Q: What does r2SCAN meta-GGA give for LaY₃Pd₄O₁₀ (space group Pm) (-2.4% biaxial strain in the (001) plane)?
A: The lowest optical-branch frequency at the BZ center (negative for an imaginary mode) is 92.60 cm⁻¹, the ε∞ (isotropic average) is 6.476 and the directionally averaged long-wavelength refractive index is 2.545.